Computed values

At the PET-OMat-S (machine-learned potential) level, In<sub>3</sub>AuNi<sub>2</sub>Y<sub>3</sub> (P-62m) shows a Voigt–Reuss–Hill shear modulus of 33.08 GPa, an E<sub>VRH</sub> of 87.31 GPa, a C<sub>11</sub> of 128.4 GPa, a C<sub>12</sub> of 52.78 GPa, a C<sub>13</sub> of 71.32 GPa and a C<sub>33</sub> of 86.79 GPa.

At the TPSS level, Sb substituting for B in zinc-blende BP (F-43m) (1 in 27) (remark: doubtful: it includes the strain energy of another functional's geometry) shows a ΔE<sub>sub</sub> of 6.39 eV.

At the PBEsol level, La substituting for Y (next to 3 P and 3 Te) in Y8P3Te4Se (R-3m) (1 in 16) shows an electronic DOS in a window of about ±0.4 eV centered on the Fermi energy of 0.368 states/eV per atom.

According to HSEsol, a (11-20)-cut slab of RuMoGe (about 8 Å thick, orientation given in the ordered crystal's axes, with tungsten in place of the outermost ruthenium) has a work function Φ of 4.79 eV.

At the HSE06 level, Pb<sub>2</sub>NaLiBr<sub>4</sub>Cl<sub>2</sub> (P1) shows a ΔE<sub>f</sub> of -1.37 eV atom⁻¹.

At the optB86b-vdW level, the (010) face of Co<sub>2</sub>YLa (Amm2) (10.0-Å-thick slab) shows a work function Φ of 3.29 eV.

According to HSE06, the (010) surface of Pd4CuSn (C2/m) (4.3 Å film) (remark: doubtful: it includes the strain energy of another functional's geometry) has a specific surface energy of 1.39 J m-2.

At the PBEsol+SOC level, the (100) face of Os<sub>2</sub>PuSi<sub>2</sub> (I4/mmm) (4.1-Å-thick slab) (remark: doubtful) shows a magnetic moment per atom of 0.78 μB per atom.

At the HISS level, the (100) face of GaPd<sub>2</sub>Y<sub>2</sub> (P4/mbm) (11.2-Å-thick slab) shows a work function Φ of 3.13 eV.

At the r2SCAN+rVV10 level, the (010) surface of Sc3RhCo2Ge3 (Amm2) (11.0 Å film) shows a work function Φ of 3.78 eV.

At the rVV10 level, ZnInAsSe (R3m) (remark: doubtful: it includes the strain energy of another functional's geometry) shows a ΔE<sub>f</sub> of -0.39 eV atom⁻¹.

At the PBEsol level, an Au-for-Pt substitution in Pd<sub>3</sub>Pt (P-6m2) (dopant: Au, 11.1%) shows an electronic DOS in a window of about ±0.4 eV centered on the Fermi energy of 1.682 states/eV per atom.

According to r2SCAN, a Cd-for-Zn substitution in ZnCuAgGeTe<sub>4</sub> (I-4) (substituted fraction x = 1/5) has an a-axis lattice constant of 6.164 Å, a lattice constant c of 12.28 Å, an average of the 4 shortest interatomic distances from the doping site of 2.848 Å and a relative change in mean atomic volume of 1.062 %.

According to PBEsol, a neutral Hf antisite on the Al site in AlFe<sub>4</sub>Hf (F-43m) (supercell of 24 atoms) has an average nearest-neighbor outward relaxation at the defect site of 0.028 Å and a largest atomic shift in the host crystal of 0.054 Å.

According to r2SCAN, a neutral Sb antisite on the Pd site in Cu<sub>4</sub>PdSb (F-43m) (supercell of 24 atoms) has an electronic DOS in a window of about ±0.4 eV centered on the Fermi energy of 0.292 states/eV per atom.

According to r2SCAN, a (111)-cut slab of CmPd<sub>3</sub> (thickness ≈ 7 Å, Pb substituted for the outermost Cm) has a magnetic moment per atom of 0.58 μB per atom.

According to PBEsol, Pd<sub>3</sub>Ge<sub>4</sub> (R-3m) has a C<sub>33</sub> of 227.9 GPa, a C<sub>44</sub> of 39.76 GPa, a ν<sub>H</sub> of 0.391, a polycrystalline P-wave velocity of 4.428 km s⁻¹, a speed of sound (shear waves, polycrystal) of 1.874 km s⁻¹ and a Debye temperature derived from elastic moduli of 244.7 K.

According to TM, a Cd-for-In substitution (site 2 of 4) in SnInAu (Cm) (substituted fraction x = 1/12) (remark: doubtful: it includes the strain energy of another functional's geometry) has a ΔE<sub>sub</sub> of 0.08 eV.

According to r2SCAN+rVV10, a Be-for-Sn substitution in scrutinyite-type tin dioxide (substituted fraction x = 1/8) has a ΔE<sub>sub</sub> of 3.82 eV.

At the r2SCAN level, F substituting for O in CuRh2O4 (Fd-3m) (1 in 16) shows a total magnetization of the cell of 2.99 Bohr magnetons and a largest atomic spin magnetic moment of 0.390 Bohr magnetons.

According to PBEsol, a Cd-for-Sn substitution in La<sub>2</sub>Sn<sub>2</sub>O<sub>7</sub> (lanthanum stannate) (Fd-3m) (substituted fraction x = 1/8) has a ΔE<sub>sub</sub> of 5.27 eV.

At the PBEsol level, a Bi-for-Sb substitution (next to 2 Mo, 3 Sb and 1 V) in MoVSb<sub>4</sub> (Cm) (substituted fraction x = 1/24) shows a ΔE<sub>sub</sub> of 0.68 eV.

According to HSE06, a (100) film of V3Rh7 (about 13 Å thick ({110} on the underlying cubic axes), with Au for the outermost Rh) has an electronic DOS in a window of about ±0.2 eV centered on the Fermi energy of 0.503 states/eV per atom.

At the r2SCAN level, SrBaSi<sub>3</sub> (Amm2) shows a theoretical density of 3.926 g/cc, an avg. NN distance r<sub>NN</sub> of 2.782 Å, an a-axis lattice constant of 4.068 Å, a cell parameter along the b axis of 4.936 Å, a lattice constant c of 26.05 Å and an average distance d<sub>avg</sub> from Sr to the 7 nearest atoms of 3.371 Å.